## NdSe(100) covered by Cu3Al(021)
r2SCAN+rVV10 results
work of separation: 1.94 J/m^2
minimum atom–atom distance between film and substrate: 2.71 Å
ΔΦ (film relative to the substrate): 2.24 eV

## GaAs(110)/PdGa interface
r2SCAN with HSE06 band edges results
remark: this method failed its lab check
Schottky barrier to the conduction band: 0.82 eV
Schottky barrier to the valence band: 0.41 eV